Y$_2$RuPtC (#123) | r²SCAN | ε$_1$ at 633 nm -3.5 | imaginary part of the dielectric function at 633 nm 9.3
Ti$_4$MoPd (#123) | r²SCAN | ε$_1$ at 633 nm -4.8 | imaginary part of the dielectric function at 633 nm 28
TaV$_4$Mo$_5$ (#123) | r²SCAN | ε$_1$ at 633 nm -0.86 | imaginary part of the dielectric function at 633 nm 27
Ca$_2$IrC (#123) | r²SCAN | ε$_1$ at 633 nm 0.39 | imaginary part of the dielectric function at 633 nm 8.7
SnBi$_2$Se (#11) | r2SCAN+rVV10 | ε$_1$ at 633 nm -0.31 | imaginary part of the dielectric function at 633 nm 14
LaMgCuIn (#216) | r²SCAN | ε$_1$ at 633 nm -5.8 | imaginary part of the dielectric function at 633 nm 21
Sc$_3$P$_2$S (#164) | r²SCAN | ε$_1$ at 633 nm 7.7 | imaginary part of the dielectric function at 633 nm 6.7
Zr3BBi (Cmcm) | r²SCAN | ε$_1$ at 633 nm 5.7 | imaginary part of the dielectric function at 633 nm 19
Mg$_5$Pt$_2$ (#72) | r²SCAN | ε$_1$ at 633 nm -15 | imaginary part of the dielectric function at 633 nm 12
Pd5GaSe (P4/mmm) | r²SCAN | ε$_1$ at 633 nm -10 | imaginary part of the dielectric function at 633 nm 23
SmCoGa$_5$ (#123) | r²SCAN | ε$_1$ at 633 nm 7.9 | imaginary part of the dielectric function at 633 nm 25
La$_2$RhAgC (#123) | r²SCAN | ε$_1$ at 633 nm -1.9 | imaginary part of the dielectric function at 633 nm 18
germanium ditelluride (GeTe$_2$) (#15) | r2SCAN+rVV10 | ε$_1$ at 633 nm 9.1 | imaginary part of the dielectric function at 633 nm 7.7
TiTaS$_3$ (#11) | r²SCAN | ε$_1$ at 633 nm 3.3 | imaginary part of the dielectric function at 633 nm 7.1
YMg3Au4 (P4/mmm) | r²SCAN | ε$_1$ at 633 nm -18 | imaginary part of the dielectric function at 633 nm 9.2
Y$_2$Ni$_4$GaSi$_3$ (#115) | r²SCAN | ε$_1$ at 633 nm -1.7 | imaginary part of the dielectric function at 633 nm 12